Calculated properties

Compound & Space group & Functional & Remark & Formation enthalpy [eV atom⁻¹] \\
\hline
Sn4C2AsSe & P-6m2, no. 187 & r2SCAN+rVV10 & - & 0.58 \\
Co6NiGe4 & P3m1, no. 156 & r2SCAN & doubtful & -0.01 \\
Cu4PtAl5 & P4/mmm, no. 123 & r2SCAN & - & -0.36 \\
Li2LaSbTe3S & Pm & rVV10 & - & -1.03 \\
Ti2TaNbNi2Ga10 & I4/mmm & r2SCAN & doubtful: it includes the strain energy of another functional's geometry & -0.24 \\
La2Au3Al4Ge & P-4m2, no. 115 & PBEsol & - & -0.75 \\
TiPd & P4/nmm, no. 129 & PBEsol & - & -0.53 \\
Zr2Ru6C & Fm-3m, no. 225 & PET-MAD-S 1.6 (machine-learned potential) & - & -0.33 \\